According to r²SCAN on r²SCAN+rVV10 geometries, the adsorbed product of the step Zn-O-H* + Hf(NMe2)4 → Zn-O-Hf(NMe2)3* + HNMe2 (earlier: ZnMe2 binds at O-H and loses Me as CH4, then H2O replaces the grafted group's Me with OH, releasing CH4) on (101) surface of α-cristobalite SiO2 with a single-silanol density of 4.9 nm⁻² (coverage 0.61 per nm²) (remark: the product may have lower forms) has a ΔE_vac relative to the adsorbate-free surface of -0.94 eV.